Computed values

- tetragonal Eu₂ZnSi₂O₇ (P4̄2₁m): HSE06 hybrid DFT theoretical minimum direct energy gap 2.10 eV